| crystal | space group | experimental value | functional | total (electronic + ionic) dielectric constant |
|---|---|---|---|---|
| cubic La2Zr2O7 (lanthanum zirconate) | Fd-3m, no. 227 | static permittivity 25 (ceramic) | r²SCAN | 30.2 |
| rhombohedral ZnLi4As2 | R3m, no. 160 | - | r2SCAN+rVV10 | 18.0 |